DFT results

With scalar-relativistic Hartree-Fock, we obtain for an isolated system of one neutral selenium atom and one neutral mercury atom (lowest-lying state found, measured from the free-atom dissociation limit) (remark: not checked against measurements) an interaction energy ΔE_int at 0.8 Å of 600.9 eV, an interaction energy ΔE_int at 0.9 Å of 370.3 eV, an interaction energy ΔE_int at 1 Å of 229.6 eV, an interaction energy ΔE_int at 1.1 Å of 144.1 eV, an interaction energy ΔE_int at 1.2 Å of 91.83 eV and an interaction energy ΔE_int at 1.3 Å of 59.29 eV.

Calculations on an isolated system of one neutral rubidium atom and one neutral ruthenium atom (lowest-lying state found, measured from the free-atom dissociation limit) with scalar-relativistic Hartree-Fock (remark: not checked against measurements) yield an interaction energy ΔE_int at 0.7 Å of 802.6 eV, an interaction energy ΔE_int at 0.8 Å of 500.8 eV, an interaction energy ΔE_int at 0.9 Å of 313.7 eV, an interaction energy ΔE_int at 1 Å of 196.9 eV, an interaction energy ΔE_int at 1.1 Å of 125.9 eV and an interaction energy ΔE_int at 1.2 Å of 81.89 eV.

With scalar-relativistic MP2, we obtain for an isolated pair of neutral Na and Rh atoms (lowest electronic state found, relative to the separate atoms) (remark: not checked against measurements) an interaction energy ΔE_int at 2.2 Å of -0.521 eV and an interaction energy ΔE_int at 2.4 Å of -0.963 eV.

Calculations on an isolated pair of neutral P and Br atoms (lowest electronic state found, relative to the separate atoms) with scalar-relativistic r2SCAN (remark: not checked against measurements) yield an interaction energy ΔE_int at 0.5 Å of 1068.3 eV, an interaction energy ΔE_int at 0.6 Å of 598.1 eV, an interaction energy ΔE_int at 0.7 Å of 353.9 eV, an interaction energy ΔE_int at 0.8 Å of 224.0 eV, an interaction energy ΔE_int at 0.9 Å of 148.2 eV and an interaction energy ΔE_int at 1 Å of 99.53 eV.